| Compound | Symmetry | Theory | Optical absorption coefficient for vertical transitions at a wavelength of 589 nm [per μm] | Photovoltaic efficiency limit of a 0.5 μm film from direct optical transitions [%] |
|---|---|---|---|---|
| IrCaLi2Cl8 | P-1 | r2SCAN+rVV10 shifted to the HSE06 gap | 9.5 | 28.8 |